Simulation summary

We ran r²SCAN+rVV10 on Rb2Ni2Br3Cl3 (No. 194) and found that its largest site-resolved magnetic moment is 1.50 μB, its magnetic polarization J is 0.00 T and its energetic preference for ferromagnetism over the lowest-lying alternative ordering is -138 meV per magnetic atom.
We ran r²SCAN+U on calcite-type VBO3 (No. 167) and found that its modulus of elasticity in shear is 96 GPa and its Young's modulus E is 250 GPa.
When CsIF6 (No. 225) is calculated with r2SCAN, the magnetization M is 0.0 μ_B/atom.
When Heusler ScNi2Ga is calculated with r2SCAN, the ρ is 7.18 g/cm³, the atomisation energy per atom is 4.60 eV per atom and the DOS at EF is 0.57 per eV per atom.